First-principles data

According to PBEsol, Sn substituting for Sb in a sheet of Cu2Sb2S5 (1 in 8) has a substitutional energy of -0.2 eV.

According to r2SCAN, a Mn_Ir center in rutile iridium(IV) oxide (1 out of 8) has a substitutional energy of -2.9 eV.

According to HSE06, a Cl_F center in SrY2F8 [P4/mmm] (1 out of 24) has a substitutional energy of 2.7 eV.

According to rev-vdW-DF2, Pt substituting for W in D019 WIr3 [P63/mmc] (1 in 6) (remark: doubtful: it includes the strain energy of another functional's geometry) has a substitutional energy of 2.1 eV.